crystal & case & method & remark & result \\
\hline
protonolysis reaction GeH(OCH$_{3}$)$_{3}$(g) + CH$_{3}$OH(g) → Ge(OCH$_{3}$)$_{4}$(g) + H$_{2}$(g) & - & r2SCAN-D4//ωB97X-D3(BJ) & - & molar reaction enthalpy Δ$_{r}$H at T = 298 K -43.8 kJ mol⁻¹ \\
the gas-phase ligand exchange InCl3 + SiH(CH3)3 → InHCl2 + SiCl(CH3)3 & - & CCSD(T)//ωB97X-D3(BJ) & not checked against measurements & molar reaction enthalpy Δ$_{r}$H at T = 298 K -21.1 kJ mol⁻¹ \\
ligand redistribution AlH$_{2}$(CH$_{3}$)(g) + SiH$_{4}$(g) → AlH$_{3}$(g) + SiH$_{3}$CH$_{3}$(g) & - & PW6B95-D3(BJ)//ωB97X-D3(BJ) & not checked against measurements & molar reaction enthalpy Δ$_{r}$H at T = 298 K 4.3 kJ mol⁻¹ \\
silyl-transfer reaction InCl$_{3}$ + Si$_{2}$Cl$_{6}$ → In(SiCl$_{3}$)Cl$_{2}$ + SiCl$_{4}$ in the gas phase & - & PBE0-D3(BJ)//ωB97X-D3(BJ) & not checked against measurements & molar reaction enthalpy Δ$_{r}$H at T = 298 K -19.7 kJ mol⁻¹ \\
ligand redistribution RuH$_{2}$(O)F$_{2}$(g) + SiH$_{4}$(g) → RuH$_{3}$(O)F(g) + SiH$_{3}$F(g) & - & CCSD(T)//ωB97X-D3(BJ) & not checked against measurements; a species has a lower, rearranged form & molar reaction enthalpy Δ$_{r}$H at T = 298 K -160.4 kJ mol⁻¹ \\
gas-phase reaction Ir(Me-amd)(CO)$_{2}$ + O → Ir(CH$_{3}$NC(CH$_{3}$)NCH$_{2}$)(CO)$_{2}$ + OH & Me-amd: N,N'-dimethylacetamidinate & r2SCAN-D4//ωB97X-D3(BJ) & the same calculation in ωB97M-V missed its lab check on transition metals' reaction enthalpies & molar reaction enthalpy Δ$_{r}$H at T = 298 K -88.1 kJ mol⁻¹ \\
ligand redistribution In(CH$_{3}$)F$_{2}$(g) + Al(CH$_{3}$)$_{3}$(g) → In(CH$_{3}$)$_{2}$F(g) + Al(CH$_{3}$)$_{2}$F(g) & - & CCSD(T)//ωB97X-D3(BJ) & not checked against measurements & molar reaction enthalpy Δ$_{r}$H at T = 298 K -125.8 kJ mol⁻¹ \\
In(CH$_{2}$)(CH$_{3}$)$_{2}$ + HBr abstraction channel of the gas-phase Br + In(CH$_{3}$)$_{3}$ reaction & - & ωB97M-V//ωB97X-D3(BJ) & - & molar reaction enthalpy Δ$_{r}$H at T = 298 K 60.7 kJ mol⁻¹; reaction Gibbs energy Δ$_{r}$G at 100 °C and 1 bar 49.4 kJ mol⁻¹; reaction Gibbs energy Δ$_{r}$G at 200 °C and 1 bar 45.7 kJ mol⁻¹; reaction Gibbs energy Δ$_{r}$G at 300 °C and 1 bar 41.9 kJ mol⁻¹; reaction Gibbs energy Δ$_{r}$G at 400 °C and 1 bar 37.9 kJ mol⁻¹ \\
protonolysis reaction WCl$_{5}$F(g) + HF(g) → WCl$_{4}$F$_{2}$(g) + HCl(g) & - & PW6B95-D3(BJ)//ωB97X-D3(BJ) & the same calculation in ωB97M-V missed its lab check on transition metals' reaction enthalpies & molar reaction enthalpy Δ$_{r}$H at T = 298 K -28.5 kJ mol⁻¹ \\
the gas-phase ligand exchange BH(CH3)2 + BH3 → BH2CH3 + BH2CH3 & - & PBE0-D3(BJ)//ωB97X-D3(BJ) & not checked against measurements & molar reaction enthalpy Δ$_{r}$H at T = 298 K -1.5 kJ mol⁻¹ \\
ligand redistribution AlH(CH$_{3}$)$_{2}$(g) + SnCl$_{4}$(g) → AlH(CH$_{3}$)Cl(g) + Sn(CH$_{3}$)Cl$_{3}$(g) & - & ωB97M-V//ωB97X-D3(BJ) & not checked against measurements & molar reaction enthalpy Δ$_{r}$H at T = 298 K -101.1 kJ mol⁻¹; reaction Gibbs energy Δ$_{r}$G at 100 °C and 1 bar -106.1 kJ mol⁻¹; reaction Gibbs energy Δ$_{r}$G at 200 °C and 1 bar -107.5 kJ mol⁻¹; reaction Gibbs energy Δ$_{r}$G at 300 °C and 1 bar -108.9 kJ mol⁻¹; reaction Gibbs energy Δ$_{r}$G at 400 °C and 1 bar -110.3 kJ mol⁻¹ \\
SiH$_{2}$I$_{2}$ + SiHCl → SiH$_{2}$ISiHClI (insertion, gas phase) & - & PBE0-D3(BJ)//ωB97X-D3(BJ) & - & molar reaction enthalpy Δ$_{r}$H at T = 298 K -212.9 kJ mol⁻¹ \\
WOF$_{4}$ + SiH$_{4}$ → W(SiH$_{3}$)(OH)F$_{4}$ (addition, gas phase) & - & PW6B95-D3(BJ)//ωB97X-D3(BJ) & not checked against measurements & molar reaction enthalpy Δ$_{r}$H at T = 298 K 96.4 kJ mol⁻¹ \\
ligand redistribution ReCl$_{5}$(g) + AlH(CH$_{3}$)$_{2}$(g) → ReHCl$_{4}$(g) + Al(CH$_{3}$)$_{2}$Cl(g) & - & r2SCAN-D4//ωB97X-D3(BJ) & not checked against measurements; strong spin-orbit coupling is left out & molar reaction enthalpy Δ$_{r}$H at T = 298 K -106.5 kJ mol⁻¹ \\
abstraction B(CH$_{3}$)$_{3}$(g) + CH$_{3}$(g) → B(CH$_{2}$)(CH$_{3}$)$_{2}$(g) + CH$_{4}$(g) & - & ωB97M-V//ωB97X-D3(BJ) & - & molar reaction enthalpy Δ$_{r}$H at T = 298 K -38.0 kJ mol⁻¹; reaction Gibbs energy Δ$_{r}$G at 100 °C and 1 bar -37.9 kJ mol⁻¹; reaction Gibbs energy Δ$_{r}$G at 200 °C and 1 bar -38.2 kJ mol⁻¹; reaction Gibbs energy Δ$_{r}$G at 300 °C and 1 bar -38.5 kJ mol⁻¹; reaction Gibbs energy Δ$_{r}$G at 400 °C and 1 bar -38.7 kJ mol⁻¹ \\
protonolysis reaction SiF$_{2}$(OH)$_{2}$(g) + H$_{2}$O(g) → SiF(OH)$_{3}$(g) + HF(g) & - & PW6B95-D3(BJ)//ωB97X-D3(BJ) & - & molar reaction enthalpy Δ$_{r}$H at T = 298 K 38.2 kJ mol⁻¹ \\
the gas-phase ligand exchange ReF6 + SiCl4 → ReClF5 + SiCl3F & - & r2SCAN-D4//ωB97X-D3(BJ) & not checked against measurements; strong spin-orbit coupling is left out & molar reaction enthalpy Δ$_{r}$H at T = 298 K -46.3 kJ mol⁻¹ \\
ligand redistribution Ti(CH$_{3}$)Br$_{3}$(g) + Al(CH$_{3}$)$_{3}$(g) → Ti(CH$_{3}$)$_{2}$Br$_{2}$(g) + Al(CH$_{3}$)$_{2}$Br(g) & - & ωB97M-V//ωB97X-D3(BJ) & not checked against measurements & molar reaction enthalpy Δ$_{r}$H at T = 298 K -2.4 kJ mol⁻¹; reaction Gibbs energy Δ$_{r}$G at 100 °C and 1 bar -9.2 kJ mol⁻¹; reaction Gibbs energy Δ$_{r}$G at 200 °C and 1 bar -11.6 kJ mol⁻¹; reaction Gibbs energy Δ$_{r}$G at 300 °C and 1 bar -14.1 kJ mol⁻¹; reaction Gibbs energy Δ$_{r}$G at 400 °C and 1 bar -16.8 kJ mol⁻¹ \\
ligand redistribution TiH$_{2}$F$_{2}$(g) + BH$_{3}$(g) → TiH$_{3}$F(g) + BH$_{2}$F(g) & - & ωB97M-V//ωB97X-D3(BJ) & not checked against measurements & molar reaction enthalpy Δ$_{r}$H at T = 298 K 80.3 kJ mol⁻¹; reaction Gibbs energy Δ$_{r}$G at 100 °C and 1 bar 77.0 kJ mol⁻¹; reaction Gibbs energy Δ$_{r}$G at 200 °C and 1 bar 76.2 kJ mol⁻¹; reaction Gibbs energy Δ$_{r}$G at 300 °C and 1 bar 75.4 kJ mol⁻¹; reaction Gibbs energy Δ$_{r}$G at 400 °C and 1 bar 74.6 kJ mol⁻¹ \\
gas-phase reaction Ir(hfac)(CO) + SiH$_{2}$Cl$_{2}$ → Ir(SiH$_{2}$Cl)(hfac)Cl(CO) & hfac: hexafluoroacetylacetonate & r2SCAN-D4//ωB97X-D3(BJ) & the same calculation in ωB97M-V missed its lab check on transition metals' reaction enthalpies & molar reaction enthalpy Δ$_{r}$H at T = 298 K -191.5 kJ mol⁻¹ \\
the gas-phase protolysis CoCl2 + H2O2 → Co(OOH)Cl + HCl & - & r2SCAN-D4//ωB97X-D3(BJ) & the same calculation in ωB97M-V missed its lab check on transition metals' reaction enthalpies & molar reaction enthalpy Δ$_{r}$H at T = 298 K 34.9 kJ mol⁻¹ \\
protonolysis reaction SiBr$_{2}$F$_{2}$(g) + HF(g) → SiBrF$_{3}$(g) + HBr(g) & - & PW6B95-D3(BJ)//ωB97X-D3(BJ) & - & molar reaction enthalpy Δ$_{r}$H at T = 298 K -61.5 kJ mol⁻¹ \\
gas-phase ligand exchange YCp3 + AlCl3 → YCp2Cl + AlCpCl2 & - & PBE0-D3(BJ)//ωB97X-D3(BJ) & not checked against measurements & molar reaction enthalpy Δ$_{r}$H at T = 298 K -4.8 kJ mol⁻¹ \\
abstraction Sn(CH$_{3}$)$_{4}$(g) + CF$_{3}$(g) → Sn(CH$_{2}$)(CH$_{3}$)$_{3}$(g) + CHF$_{3}$(g) & - & PBE0-D3(BJ)//ωB97X-D3(BJ) & - & molar reaction enthalpy Δ$_{r}$H at T = 298 K -8.7 kJ mol⁻¹ \\